tetragonal CrRhSnO6 [No. 102], (110) facet, 3 O termination above Cr2Rh2Sn2O6 by r2SCAN meta-GGA → sphere-integrated magnetic moment of the topmost rhodium atoms 0.35 Bohr magnetons
hexagonal ScAuGe [No. 186], (10-10) facet, half a plane of Sc termination above AuGe by r2SCAN meta-GGA → half the trace of the surface stress tensor (tensile positive) -0.8 N/m
rhombohedral Ba6SrZr(BO3)6 [No. 148], strontium vacancy by r2SCAN with HSE06 band edges → (2-/-) charge transition level above the VBM 1.76 eV, (2-/-) charge transition level below the CBM 4.11 eV
orthorhombic LiTaO3 [No. 62], (011) facet, O termination above half a plane of Li and TaO, from the bulk band edges by r2SCAN meta-GGA → ionisation energy 7.91 eV
rhombohedral Sr2Pd3Ge [No. 166], (0001) facet, half a plane of Ge termination above Sr by r2SCAN meta-GGA → γ_surf 0.65 J/m^2
cassiterite (SnO2), fluorine–nitrogen defect pair (F_O–N_O) by PBE0 → pairing energy (F_O^{+} + N_O^{0} → (F_O–N_O)^{+}, isolated defects minus complex) 0.14 eV, pairing energy (F_O^{+} + N_O^{-} → (F_O–N_O)^{0}, isolated defects minus complex) 0.73 eV
zinc-blende BAs, vacancy-assisted diffusion of substitutional calcium on boron sites, -4 charge state by HSE06 hybrid DFT (remark: The guest and the vacancy have formal charges of one sign, so they may repel, and be kept together only by the definition; The r2SCAN search in 216 sites also met a path whose top is at only about 3.2 eV) → energy barrier for three-dimensional migration 3.99 eV
hexagonal MnFe6Ge6 [No. 191], neutral germanium vacancy, Wyckoff 2c, x = 1/3, y = 2/3, z = 0, Ge-rich growth by r2SCAN meta-GGA (remark: ends as Mn on Ge's site beside a vacancy of Mn) → formation energy before relaxation 1.75 eV, ΔM_net -0.3 Bohr magnetons
monoclinic HfO2 [No. 14], barium–tungsten defect pair (Ba_Hf–W_Hf) by r2SCAN meta-GGA (remark: the host may rearrange around Ba_Hf–W_Hf(+3); the host may rearrange around Ba_Hf(+1); a lower state of Ba_Hf(+1) may be missing) → pairing energy (Ba_Hf^{+} + W_Hf^{2+} → (Ba_Hf–W_Hf)^{3+}, isolated defects minus complex) -0.29 eV
Pd(SO4)2 [C2/m], (110) surface, ending in O over O and S, from the bulk band edges by r2SCAN+rVV10 → conduction band minimum below the vacuum level 7.21 eV
cadmoselite (CdSe), chromium substituting for cadmium by r2SCAN+rVV10 with HSE06 band edges → 300 K emission peak width (FWHM) for capture of a CBM electron by the +1 charge state 0.30 eV
low-temperature orthorhombic La2NiO4, (010) facet, O termination above La by r2SCAN+U → sphere-integrated magnetic moment of the topmost nickel atoms 1.62 Bohr magnetons
monoclinic Cu2HgGeTe2Se2 [No. 5], selenium-on-tellurium antisite, growth conditions giving the lowest defect formation energy by r2SCAN+rVV10 with HSE06 band edges → formation energy at the VBM for charge state 0 0.09 eV
monoclinic InSbO4 [No. 14] by r2SCAN with HSE06 band edges → Fermi-level limit for hole doping measured upward from the top of the valence band 1.74 eV, EC − EF at the n-type dopability limit -1.24 eV
1T''-NbTe2, (10-1) facet, Te termination above Nb by r2SCAN+rVV10 → γ_surf 0.44 J/m^2
orthorhombic TaSn2 [No. 70], (001) facet, 2 Sn termination above Sn by r2SCAN meta-GGA → workfunction 4.81 eV
monoclinic Zn2MoO4(TeO3) [No. 4], lithium substituting for zinc, 2a site, fractional coordinates 0.02, 0, 0.26, growth limit where the defect forms most readily by r2SCAN with HSE06 band edges → formation energy at the VBM for charge state +1 0.46 eV, formation energy at the VBM for charge state -1 2.89 eV
Bi3NbO7 [P-1], (001) surface, ending in half a plane of Bi over O and, on the other side, ending in half a plane of Bi over O, Bi and O by r2SCAN meta-GGA → γ_avg 0.56 J/m^2, mean tensile surface stress averaged over in-plane directions -0.3 N/m
monoclinic Pd3VTe8 [No. 12] by r2SCAN+rVV10 → monolayer total magnetic moment 1.78 μB per formula unit, overall nucleus-to-nucleus thickness of the 2D sheet 3.09 angstrom, basal spacing of the crystal 5.40 angstrom, distance of closest approach between atoms of different layers 3.36 angstrom
hexagonal HfS2 [No. 194], aluminum substituting for hafnium by r2SCAN+rVV10 with HSE06 band edges → number of unpaired electrons in the +1 charge state 0.00, number of unpaired electrons in the 0 charge state 1, number of unpaired electrons in the -1 charge state 0.00
zircon-type HfSiO4, boron–hydrogen defect pair (B_Si–H_i) by HSE06 hybrid DFT → metastable (-/0) charge transition level above the VBM 6.83 eV, metastable (-/0) charge transition level below the CBM 0.41 eV, metastable (2-/-) charge transition level above the VBM 4.69 eV, metastable (2-/-) charge transition level below the CBM 2.55 eV
tetragonal SrCuTeF [No. 129], strontium-on-copper antisite, growth conditions giving the lowest defect formation energy by r2SCAN with HSE06 band edges → formation energy at the VBM for charge state +1 2.71 eV
orthorhombic TiCuGe [No. 62], (001) facet, Cu termination above Ge by r2SCAN meta-GGA → workfunction 4.53 eV
Ca2HfS4 [Cmmm], (010) surface, ending in HfS2 over S, from the bulk band edges by HSE06 hybrid DFT → conduction band minimum below the vacuum level 4.40 eV
rhombohedral KDyS2 [No. 166], nitrogen substituting for sulfur, growth conditions giving the lowest defect formation energy by r2SCAN+rVV10 with HSE06 band edges → formation energy at the VBM for charge state +3 1.53 eV, formation energy at the VBM for charge state +2 0.93 eV, formation energy at the VBM for charge state 0 2.33 eV, formation energy at the VBM for charge state -1 3.13 eV
Ti6C5 [C2/m], (001) surface, ending in half a plane of C over 3 Ti by r2SCAN meta-GGA → workfunction 4.97 eV
titanite-type CaAlSiO4F, (100) facet, O termination above O and CaAlSiF by r2SCAN meta-GGA → change in distance of the outermost O atoms from the slab midplane on relaxation -0.14 angstrom
tetragonal BaPr2Sc2O7 [No. 136], fluorine substituting for oxygen, 8j site at (0.31, 0.31, 0.29), most favorable growth conditions for the defect by r2SCAN with HSE06 band edges (remark: further charges may be stable) → defect formation energy E^f for a mid-gap Fermi level -1.18 eV
2H-WSe2, vacancy–vacancy defect pair (V_Se–V_Se) by HSE06 hybrid DFT → pairing energy (p-type limit, EF = Ev, isolated defects minus complex) 0.52 eV, pairing energy (EF = Ev + Eg/2, isolated defects minus complex) 0.52 eV, pairing energy (n-type limit, EF = Ec, isolated defects minus complex) 0.31 eV, pairing energy (neutral defects, isolated defects minus complex) 0.52 eV
BaBiBS4 [C2/m], S on B's site by r2SCAN with HSE06 band edges → E_ZPL (electron capture, initial charge 0) 1.83 eV, Franck–Condon shift for electron capture at charge 0 1.08 eV, mean phonon energy of the q → q − 1 electron-capture transition with q = 0 23 meV, Huang–Rhys factor (lower bound) for electron capture in the 0 charge state 47.1, classical CC-diagram barrier to nonradiative electron trapping by a defect of charge 0 0.13 eV, emission peak energy for radiative electron capture in charge state 0 0.75 eV
monoclinic HfZrO4 [No. 7], strontium–tungsten defect pair (Sr_Hf–W_Hf), chemically ordered alloy by HSE06 hybrid DFT → magnetic moment (q = 0) 0 Bohr magnetons, magnetic moment (q = -1) 1 Bohr magnetons, magnetic moment (q = -2) 2 Bohr magnetons, magnetic moment (q = -3) 3 Bohr magnetons
Sr2Ca(PO4)2 [R-3m], (10-11) surface, ending in half a plane of Ca over Sr by r2SCAN meta-GGA → change in distance of the outermost Ca atoms from the slab midplane on relaxation -0.69 angstrom